Simulation summary

| Compound | Space group | Method | Result |
|---|---|---|---|
| C14H13N3O | P2_1 | r²SCAN + spin-orbit coupling | valence-band spin splitting Δv 0.00 meV; spin splitting ΔCB 0.00 meV |
| Pd2Mn | Pnma | r²SCAN | d ln M/d ln V 0.34; B 153 GPa |
| Ag4Pt2Ba3 | C2/m | r²SCAN | interband imaginary permittivity ε″ at 3 eV 9.0; interband imaginary permittivity ε″ at 5 eV 3.7 |
| Ga2Fe6C | P4/mmm | r²SCAN | Fe 3d partial density of states at the Fermi level per eV per Fe atom 0.63; Ga 4s partial density of states at the Fermi level per eV per Ga atom 0.044; Ga 4p partial density of states at the Fermi level per eV per Ga atom 0.12; C 2p partial density of states at the Fermi level per eV per C atom 0.070 |
| YGdO3 | Pnma | r²SCAN | hole effective mass along [100] 1.8 m_e; mh* (∥ c) 2.1 m_e; hole effective mass along the b axis 2.8 m_e |
| LiMgRhH6 | P-43m | r²SCAN | average Li Bader charge 0.91 e; average Mg Bader charge 1.71 e; average Rh Bader charge -0.28 e; average H Bader charge -0.39 e |
| BiPbCsTe3 | P2_1/m | r²SCAN+rVV10 | shortest Pb–Te distance 2.99 angstrom; shortest Bi–Te distance 3.05 angstrom; shortest Cs–Te distance 3.75 angstrom |
| Au2Rb5Te | I4/mcm | r²SCAN | DOS at EF with SOC 0.61 per eV per atom |
| LaNiCuP2 | I-4m2 | r²SCAN | E_form -0.9 eV atom⁻¹ |
| Hf10VSb5 | I422 | r²SCAN | Hf 5d partial density of states at the Fermi level per eV per Hf atom 0.82; V 3d partial density of states at the Fermi level per eV per V atom 1.06; Sb 5s partial density of states at the Fermi level per eV per Sb atom 0.013; Sb 5p partial density of states at the Fermi level per eV per Sb atom 0.091 |
| ScEr3K4O8 | R-3m | r²SCAN shifted to the HSE06 gap | long-wavelength limit of the optical refractive index n∞ 1.81; optical dielectric constant 3.28; index of refraction at 589 nm 1.84; long-wavelength birefringence 0.071; birefringence at a wavelength of 589 nm 0.076; νd 43 |
| SnZrTe3 | Pnma | r²SCAN+rVV10 | number of 4d electrons per zirconium atom in filled states 2.8; centroid of the occupied Zr 4d PDOS (E_VBM = 0) -2.73 eV; number of 5s electrons per tin atom in filled states 1.8; centroid of the occupied Sn 5s PDOS (E_VBM = 0) -6.04 eV; number of 5p electrons per tin atom in filled states 2.0; number of 5s electrons per tellurium atom in filled states 1.8 |